{"formula": "surface reaction NH3_ads + Cl_ads → NH2_ads + HCl_ads on Si-terminated C54-TiSi2(111)", "xc": "harmonic transition-state theory on RPBE//rev-vdW-DF2", "log10 of the site-normalized forward rate constant in s⁻¹ at unit coverages, 200 °C": 3.8, "log10 of the site-normalized forward rate constant in s⁻¹ at unit coverages, 300 °C": 5.4, "log10 of the site-normalized forward rate constant in s⁻¹ at unit coverages, 400 °C": 6.5, "300 °C reverse rate constant per site at unit coverages, log10(k/s⁻¹)": 8.7}